Computed values

EuPb (space group P4/mmm) was studied in GGA-PBEsol, where its resistivity at 300 K with current parallel to a equals 25 μΩ-cm and its c-axis resistivity at 300 K equals 160 μΩ-cm.